DFT results

compound	system	theory	remark	result
a free-standing (010) film of 10 cation layers cut from θ (C2/m) Al2O3	indexed on a 11.8 × 2.9 × 5.6 Å cell, bare	one-shot HSE06 on r2SCAN+rVV10 orbitals and geometries	not checked against measurements; the k-mesh can miss a band edge	electron affinity (mean of both faces) 3.38 eV
free-standing (011) slab of polar orthorhombic (Pca21) ZrO₂ with 8 cation layers	polar axis c, with 1 × (3 O replaced by 2 N) on each face per 38 Å² cell	r2SCAN+rVV10	not checked against measurements; the k-mesh can miss a band edge	electron affinity (from the bulk band edge, polarization's positive face) 1.99 eV
free-standing (111) slab of polar orthorhombic (Pca21) HfO₂ with 5 cation layers	polar axis c, with 3 HCl taken up on each face per 45 Å² cell	one-shot HSE06 on r2SCAN+rVV10 orbitals and geometries	not checked against measurements; sensitive to the arrangement of H; the k-mesh can miss a band edge	electron affinity (polarization's positive face) 2.53 eV
free-standing (010) slab of polar orthorhombic (Pca21) Hf₀.₅Zr₀.₅O₂ with 5 cation layers	polar axis c, Hf and Zr in alternate planes, bare	one-shot HSE06 on r2SCAN+rVV10 orbitals and geometries	not checked against measurements; it may have no barrier to the lower form; only metastable; the k-mesh can miss a band edge	electron affinity (from the bulk band edge, face with the higher vacuum level) 2.74 eV
free-standing rock-salt (Fm-3m) AlN(100) slab with 8 cation layers	2×2 cell, with 3 H2O taken up on each face per 32 Å² cell	r2SCAN+rVV10	not checked against measurements; it may have no barrier to the lower form; sensitive to the arrangement of H; only metastable; the k-mesh can miss a band edge	electron affinity (from the bulk band edge, mean of both faces) -0.45 eV
a free-standing (001) film of 10 cation layers cut from rutile (P42/mnm) TiO2	2×2 cell, with 4 HF taken up on each face per 84 Å² cell	one-shot HSE06 on r2SCAN+rVV10 orbitals and geometries	not checked against measurements; sensitive to the arrangement of H; one-shot gaps come out too wide in this compound; the k-mesh can miss a band edge	electron affinity (from the bulk band edge, mean of both faces) 4.38 eV
free-standing (011̄1) film of hexagonal La₂O₃, space group P-3m1, 6 cation layers thick	indexed on a 3.9 × 3.9 × 6.1 Å cell, at +2% biaxial strain, bare	one-shot HSE06 on r2SCAN+rVV10 orbitals and geometries	not checked against measurements; the k-mesh can miss a band edge	electron affinity (from the bulk band edge, mean of both faces) 0.36 eV
free-standing (101)-cut membrane of rutile-structured GeO₂ (P42/mnm) comprising 6 cationic layers	2×1 cell, with 2 × (O replaced by 2 F) on each face per 46 Å² cell	one-shot HSE06 on r2SCAN+rVV10 orbitals and geometries	not checked against measurements; the k-mesh can miss a band edge	electron affinity (from the bulk band edge, mean of both faces) 6.34 eV
self-standing CeO₂(111) film of 6 cationic layers derived from the bulk Fm-3m fluorite structure	1×2 cell, bare, doped with 2 Y for Ce and 1 O vacancy per 102 Å² cell, dopants in the outermost cation layer	one-shot HSE06 on r2SCAN+rVV10 orbitals and geometries	not checked against measurements; one-shot gaps come out too wide in this compound; the k-mesh can miss a band edge	electron affinity (face near the dopants) 2.45 eV; electron affinity (far face) 2.76 eV; computed band gap (counting any surface states) 4.35 eV
anatase TiO₂ (101) (bulk I41/amd, free-standing slab, 6 cation layers)	2×1 cell, bare, doped with 1 Zn for Ti and 1 O vacancy per 39 Å² cell, dopants in the second cation layer	one-shot HSE06 on r2SCAN+rVV10 orbitals and geometries	not checked against measurements; one-shot gaps come out too wide in this compound; the k-mesh can miss a band edge	electron affinity (face near the dopants) 3.87 eV; electron affinity (far face) 4.20 eV; computed band gap (counting any surface states) 4.12 eV
a free-standing (110) film of 8 cation layers cut from cubic (fluorite, Fm-3m) CeO2	with 1 × (3 O replaced by 2 N) on each face per 42 Å² cell	HSE06 on r2SCAN+rVV10 geometries	not checked against measurements; the k-mesh can miss a band edge	electron affinity (from the bulk band edge, mean of both faces) 1.88 eV